DFT results

zinc-blende InP [F-43m], Co on In's site, charge -1, 3 unpaired electrons, no free-carrier scattering, 1e20 defects/cm³ by r2SCAN + T-matrix and Boltzmann transport (remark: this method missed its lab check on dopants that give free carriers; the defect's scattering is probably a little low; leaves out scattering by the defect's spin or reorientation) → 200 K lattice thermal conductivity 51.3 W m⁻¹ K⁻¹, 400 K lattice thermal conductivity 27.4 W m⁻¹ K⁻¹, 600 K lattice thermal conductivity 17.8 W m⁻¹ K⁻¹
single Ag adatom on α-cristobalite SiO2(101) with 4.9 single silanols per nm², unreacted with the surface by r2SCAN+rVV10 (remark: this method missed its lab check) → energy released on adsorbing a free atom from vacuum (positive if exothermic) 0.41 eV